{"formula": "slab of Ge(111) whose top-layer atoms are each capped with one H", "case": "etch step (*Ge)SiCl3 + HF(g) → *GeH + SiCl3F(g) (HF breaking the last Si-Ge back bond), periodic slab with a lateral area of 1.25 nm²", "xc": "RPBE//r²SCAN+rVV10", "remark": "r2SCAN+rVV10 missed its lab check on barriers", "ΔE‡ relative to the adsorbed reactants [eV]": 1.82, "transition-state energy relative to the separated reactants [eV]": 1.82, "reverse barrier height measured from the adsorbed product state [eV]": 2.93}
{"formula": "o-hafnia", "sg": "Pca2_1", "case": "Mg substitutional on Hf (Mg_{Hf}), spin magnetic moments of 0 and 1 μB in charge states 0 and -1, respectively", "xc": "DFT-r2SCAN", "remark": "one charge is never the lowest (negative U); one vibration describes it poorly; such values missed their lab check", "effective phonon energy at charge 0, 0/-1 configuration coordinate [meV]": 65, "S (q = -1, from the q = 0 geometry)": 130, "effective phonon energy at charge -1, 0/-1 configuration coordinate [meV]": 30}
{"formula": "a single In adatom at a close-packed step of Ag(100)", "xc": "r²SCAN+rVV10", "remark": "this method missed its lab check on metal adatoms", "adatom adsorption energy at the lower step edge, referenced to the isolated atom (negative if bound) [eV]": -3.045}
{"formula": "magnesium cluster containing 4 atoms on alpha-cristobalite SiO2(101), single silanol density 4.9 per nm²", "case": "unreacted adsorbed state", "xc": "DFT-PBEsol", "remark": "the same calculation in r2SCAN+rVV10 missed its lab check; may include a change of the surface itself", "energy of the non-flat (heaped or upright) geometry referenced to the flat-lying geometry [eV]": -0.84}
{"formula": "palladium grain-boundary diffusion along the CSL Σ5 (210)[001] symmetric tilt boundary in face-centred cubic rhodium", "xc": "RPBE", "remark": "the same calculation in r2SCAN missed its lab check", "migration energy of the Pd–vacancy pair on Rh sites along [001] [eV]": 1.21, "migration energy of the Pd–vacancy pair on Rh sites along [1-20] [eV]": 1.32, "palladium interstitial or interstitialcy migration barrier in the [001] direction [eV]": 1.17, "palladium interstitial or interstitialcy migration barrier in the [1-20] direction [eV]": 1.49}
{"formula": "CH3OH(ad) on an Ir(211) slab preloaded with 1.6 C5H4Et groups per nm²", "case": "simulation cell of 1.82 nm² in the surface plane", "xc": "optB88-vdW//rev-vdW-DF2", "remark": "the same calculation in rev-vdW-DF2 missed its lab check on clean surfaces; the clean surface's cell may differ in width", "adsorption energy penalty vs. the clean surface (positive = weaker binding) [eV]": 0.11}
{"formula": "reaction Ni(CH2CHCH2)(Cp)* → Ni(CH2CHCH2)* + (Cp)* on Ni-terminated δ-Ni2Si(100) (axes b < a < c) precovered with 5.7 CH3 per nm²", "case": "simulation cell of 1.05 nm² in the surface plane", "xc": "harmonic transition-state theory on r²SCAN+rVV10//rev-vdW-DF2", "remark": "the same calculation in rev-vdW-DF2 missed its lab check on clean surfaces' barriers; the layer rearranges into a higher form than its reference, and a lower one may exist; no saddle, and the path may rise further; may be too fast, as any rise to the separated fragments isn't counted", "log10(k1/s⁻¹), forward step, T = 200 °C": 3.5, "log10(k1/s⁻¹), forward step, T = 300 °C": 5.1, "log10(k1/s⁻¹), forward step, T = 400 °C": 6.2}
{"formula": "reaction Mo((CH3)3CN)2(N(CH3)2)2* → Mo((CH3)3CN)2(CH3NCH2)(N(CH3)2)* + H* on Mo(321) precovered with 3.0 N(CH3)2 per nm²", "case": "simulation cell of 1.67 nm² in the surface plane", "xc": "optB88-vdW//rev-vdW-DF2", "remark": "the same calculation in rev-vdW-DF2 missed its lab check on clean surfaces' barriers; any barrier to entering the layer is left out; further bonds break past the saddle", "TS energy vs. gas-phase reactant [eV]": 0.58}
{"formula": "hexagonal gallium nitride", "case": "interstitial Pt (Pt_{i}), charge +1, spin 1/2, about C1 symmetry, nucleus: Ga with 4 N at 1.89 to 2.10 Å and 1 Pt at 2.45 Å, 2.45 Å from the atom with the most spin", "xc": "PBEsol on HSE06 geometries", "remark": "the sign means little, as η is near 1", "⁶⁹Ga quadrupole coupling constant [MHz]": 33.8}
{"formula": "ZrO2 in the polar orthorhombic Pca2_1 phase", "case": "(011) film biaxially strained by +3%, P reversal in 32 f.u., lowest path found, path unconstrained", "xc": "HSE06 on r²SCAN+rVV10 geometries", "remark": "not checked against measurements; the path passes a structure below both polar states", "polarization switching barrier [meV per formula unit]": 26.2}
{"formula": "Nb at the coincidence heterointerface of Cu(111) on Si-terminated 3C-SiC(111)", "case": "interfacial solute density of one atom per 0.72 nm², 13:9 surface cells in coincidence at 13.9°, SiC side strained by -1.4% and -1.4%", "xc": "RPBE", "remark": "not checked against measurements; an idealized interface, with no sites tried inside the SiC", "min E_seg vs. substitutional solute in bulk Cu (E_seg < 0: segregation favored) [eV]": -1.14}
{"formula": "Si(100)-(2×1) slab fully F-capped at the dimers, one F per dimer atom", "case": "etch step Cl(g) → Cl (on its neighbour Si), with none of the surface's bonds parted (the first reaction of Cl• near the Si-Si back bond of (*Si)2SiF2; once the site has reacted with 1 F2), lateral cell area of 1.18 nm²", "xc": "RPBE//r²SCAN+rVV10", "remark": "r2SCAN+rVV10 missed its lab check on barriers; a barrierless path may exist; a lower path may exist; another bond may react more easily; its electronic state is in doubt; semilocal DFT tends to lower or remove radicals' barriers; the etchant has already bound at the start; the path was followed in a higher electronic state; the saddle may be that of another motion", "barrier height measured from the initial state of the reaction path [eV]": 0.08}
{"formula": "substitutional Ir at a top-layer Si site of Ni/Si-terminated NiSi(010)", "case": "axes chosen so that b < a < c", "xc": "BEEF-vdW on rescaled rev-vdW-DF2 geometries", "remark": "the same calculation in rev-vdW-DF2 missed its lab check on pure metals; a host atom moved far off its site", "substitution energy of Ir for Si relative to bulk Ir and bulk Si [eV]": 1.05, "impurity segregation energy, E(this site) − E(same site type 5.0 Å deep) [eV]": -1.11}
{"formula": "amorphous InGaZnO4 quenched at 270 K/ps", "case": "O atom (bonded to 2 In and 2 Zn; to 3 In and 1 Zn without the defect; 2.26 Å from the defect) at an O vacancy with one H 4.6 Å away (charge +1; as H on metal; the missing O was bonded to 1 In and 3 Zn; the metals nearest to the vacant site are Zn at 1.9 Å, Zn at 2.3 Å, In at 2.6 Å, Zn at 2.9 Å and Ga at 3.2 Å)", "xc": "DFT-r2SCAN", "remark": "not checked against measurements; a learned potential made the glass; includes a lasting rearrangement of the glass; without the cell's charged background, about 0.2 eV higher per unit of positive charge; with the core hole its sign may differ", "initial-state O 1s core-level shift (CLS) from the mean O binding energy in the defect-free film [eV]": 0.49, "initial-state O 1s core-level shift (CLS) from the same atom's binding energy in the pristine structure [eV]": 0.60}
{"formula": "a-GaZnO (Ga:Zn = 1:1)", "case": "pristine structure from quench run 4", "xc": "LAK ΔSCF on r²SCAN geometries", "remark": "such values missed their lab check; a learned potential made the glass", "change in the average O 1s − Ga 2p binding energy difference relative to crystalline β-Ga2O3 [eV]": -0.09, "shift in the average binding-energy separation (O 1s minus Zn 2p) with respect to crystalline ZnO [eV]": -0.14}
{"formula": "the reaction Hf(NH3)CpCl3* → Hf(NH3)CpCl2* + Cl* on Hf/N-terminated HfN(100)", "xc": "harmonic transition-state theory on optB88-vdW//rev-vdW-DF2", "remark": "the same calculation in rev-vdW-DF2 missed its lab check on barriers; an adsorbate's ring lies on the surface, and has nearly left its metal", "log10(k1/s⁻¹), forward step, T = 200 °C": 6.0, "log10(k1/s⁻¹), forward step, T = 300 °C": 7.1, "log10(k1/s⁻¹), forward step, T = 400 °C": 7.8}
{"formula": "polar Pca2₁ phase of HfO2 with 6.25 cat.% Lu and compensating vacancies on 1.56% of O sites", "case": "(111) film, -2% epitaxial strain, one Hf30Lu2O63 SQS supercell", "xc": "DFT-r2SCAN", "remark": "not checked against measurements", "a lattice parameter [Å]": 5.203, "cell parameter b [Å]": 5.005, "c lattice parameter [Å]": 5.061}
{"formula": "rutile titanium dioxide", "case": "Rh substitutional on Ti (Rh_{Ti}), spin magnetic moments of 1 and 0 μB in charge states 0 and -1, respectively", "xc": "DFT-r2SCAN", "remark": "depends on the cell's size; this method missed its lab check", "(0/-1) charge transition level above the VBM [eV]": 0.72, "(0/-1) charge transition level below the CBM [eV]": 1.49}
{"formula": "tetragonal P42/nmc ZrO2 with La substituting 6.25% of the cation sites and charge-compensating vacancies on 1.56% of the O sites", "case": "epitaxially strained to the (111) plane of the polar phase at -1% biaxial strain, in its own lowest-energy orientation, single Zr30La2O63 SQS", "xc": "DFT-r2SCAN", "remark": "the same calculation in r2SCAN+rVV10 missed its lab check; the tetragonal cell has distorted in this method", "energy difference from the polar Pca2_1 film, E − E_film(Pca2_1) [meV per formula unit]": -3.9}
{"formula": "uncovered Al(100) substrate", "case": "one impact of a neutral 25 eV Ar atom, at normal incidence, lateral offsets 1.06 Å and 1.96 Å from two Al atoms at the top, surface at 0 K", "xc": "RPBE on r²SCAN geometries", "remark": "not checked against measurements; one trajectory, not a mean", "post-impact energy of the relaxed slab and all species leaving it, kinetic energy excluded, with respect to the original slab and the isolated projectile [eV]": 1.37}
{"formula": "HfZrO4", "sg": "Pc", "case": "S on O's site, on the O site with 2 Hf + 1 Zr neighbours at a mean 2.11 Å, net spin 1 μB at charge +3 and 0 μB at charge +2, in a metastable form at charge +3", "xc": "HISS", "remark": "one charge is never the lowest (negative U); such values missed their lab check", "Franck–Condon relaxation energy in charge state +3 after a vertical transition from charge state +2 [eV]": 1.07, "S (q = +3, from the q = +2 geometry)": 31, "effective phonon energy at charge +3, +3/+2 configuration coordinate [meV]": 28, "Franck–Condon relaxation energy in charge state +2 after a vertical transition from charge state +3 [eV]": 1.46, "S (q = +2, from the q = +3 geometry)": 41, "effective phonon energy at charge +2, +3/+2 configuration coordinate [meV]": 31}
{"formula": "reaction Ti(N(CH3)2)3Cp(g) + SiH4(g) → TiSi(s) + 3 CH3NCH2(g) + 5/2 C2H4(g) + H2(g)", "xc": "r²SCAN+rVV10//rev-vdW-DF2", "remark": "this method missed its lab check, putting depositions too far uphill", "reaction energy (electronic) [eV]": 4.52, "Gibbs free energy of reaction at 200 °C and 1 bar partial pressure of each gas [eV]": 0.90, "Gibbs free energy of reaction at 300 °C and 1 bar partial pressure of each gas [eV]": 0.20, "Gibbs free energy of reaction at 400 °C and 1 bar partial pressure of each gas [eV]": -0.49}
{"formula": "alpha-arsenic tritelluride", "sg": "C2/m", "case": "Ba substitutional on As (Ba_{As}), Wyckoff position 4i, 3-fold coordinated by Te, average bond length 2.67 Å", "xc": "r²SCAN+rVV10 with HSE06 band edges", "remark": "a lower state may be missing; a charge may not be stable; not converged with the cell's size; spin-orbit coupling matters here, and is left out; this method missed its lab check", "(+1/-1) charge transition level above the VBM [eV]": 0.07, "(+1/-1) charge transition level below the CBM [eV]": 0.69}
{"formula": "a shorted capacitor of polar (Pca21) Hf0.5Zr0.5O2 (001) between Ti-ended TiN(111) electrodes", "case": "8 cation planes thick, ordered alloy, rock-salt TiN strained to fit the film, abrupt single-domain model, polarization counted from cubic fluorite, with 1/2 H added for each outermost cation at its top interface, polarized toward the top interface, planes counted from the interface that the polarization points away from", "xc": "r²SCAN+rVV10", "remark": "not checked against measurements", "DOS(EF) of cation plane 7 [per eV per cation]": 0.014, "DOS(EF) of cation plane 8 [per eV per cation]": 0.23}
{"formula": "Ge-Ge bond oxidation by aqueous H2SO5 in wet etching of germanium (modeled as a Ge(GeH3)(OH)2-GeH3 cluster)", "case": "3 extra waters included explicitly, relative to the preassociated etchant at 1 M, multistep oxidation path", "xc": "ωB97M-V/C-PCM//B3LYP-D4", "remark": "this method missed its lab check; probably too high, as this functional overestimates saddles with a long O-O bond", "Gibbs energy of the second transition state relative to the separated reactants (2 Ge-O bonds form, Ge-Ge breaks, O-O breaks and 2 H transfers, 25 °C) [kJ/mol]": 108.2}
{"formula": "gaseous Zr(CF3)(OMe)3", "case": "name: trimethoxo(trifluoromethyl)zirconium", "xc": "G0W0@ωB97X-D3(BJ)//ωB97X-D3(BJ)", "remark": "not checked against measurements", "binding energy of occupied level 19, counted from the highest, with levels of like energy grouped [eV]": 37.9, "binding energy of occupied level 20, counted from the highest, with levels of like energy grouped [eV]": 38.5}
{"formula": "atomic Cl adsorbate on Si-terminated tetragonal MoSi2(112) with a preadsorbed CO density of 9.7 per nm²", "case": "simulation cell of 1.24 nm² in the surface plane", "xc": "rev-vdW-DF2", "remark": "the surface itself rearranges; the layer rearranges into a lower form than its reference; the layer has a lower arrangement that the search missed; may include a further rebuilding of the surface", "net Bader charge of the adsorbate [e]": -0.67, "Δφ on adsorption [eV]": 0.02, "top harmonic vibrational frequency of the adsorbed species [cm⁻¹]": 324}
{"formula": "a-InGaO (In:Ga = 2:1)", "case": "O atom (bonded to 4 In; to 3 In and 1 Ga without the defect; 2.64 Å from the defect) at an O vacancy (charge +2; the missing O was bonded to 4 In; nearest metals In at 2.2 Å, In at 2.3 Å, In at 2.3 Å, In at 2.5 Å and In at 3.6 Å)", "xc": "DFT-r2SCAN", "remark": "such values missed their lab check; a learned potential made the glass", "¹⁷O quadrupolar coupling constant C_Q [MHz]": 1.67, "electric-field-gradient (EFG) asymmetry η": 0.69}
{"formula": "Ru(acac)3* → Ru(CH3C(O)CHC(CH2)O)(acac)2* + H* step on ruthenium (10-15) bearing 5.9 adsorbed NH per nm²", "case": "1.69 nm² cell, acac: acetylacetonate", "xc": "harmonic transition-state theory on RPBE//rev-vdW-DF2", "remark": "the layer rearranges into a higher form than its reference, and a lower one may exist; the search may have missed a lower arrangement of the layer; may be too fast, as any rise to the separated fragments isn't counted; the reactant is unbound in this method, so this means little", "log10(k1/s⁻¹), forward step, T = 200 °C": 5.3, "log10(k1/s⁻¹), forward step, T = 300 °C": 6.5, "log10(k1/s⁻¹), forward step, T = 400 °C": 7.4}
{"formula": "tetragonal PTO", "case": "Fe substitutional on Pb (Fe_{Pb})", "xc": "DFT-HSE06", "remark": "a charge may not be stable; this method missed its lab check", "q_min (lowest stable charge state) [e]": -2}
{"formula": "Zr–O bond cleavage in the zirconium silicate cluster model Zr(OH)3–OSi(OH)3 by HF with H3O⁺ in aqueous solution", "case": "reactants plus 3 explicit H2O, preformed etchant complex conc. 1 M, incoming group attaches to the metal first", "xc": "ωB97M-V/C-PCM//B3LYP-D4", "remark": "this method missed its lab check; the metal has fewer neighbors than in many solids, so may react far more easily than its film; the metal may hold too few waters; ωB97M-V's barriers on metals are below measured ones; forms with a further bridge, which can be much lower, were left out", "ΔG‡(25 °C, largest rise from reactants or any earlier minimum) [kJ mol⁻¹]": 64.5, "log10 of the Eyring rate constant per bond (s⁻¹) at 25 °C and 1 M preassociated etchant": 1.5}
{"formula": "polar orthorhombic (Pca2_1) Hf0.5Zr0.5O2, Sr on 3.12% of cation sites, compensating O vacancies on 1.56% of O sites, uncompensated O vacancies on 3.12% of O sites", "case": "σ = 0, single SQS configuration, Zr16Hf15SrO61", "xc": "DFT-PBEsol", "remark": "not checked against measurements", "Hill bulk modulus, BH [GPa]": 200, "shear modulus (Voigt–Reuss–Hill average) [GPa]": 97}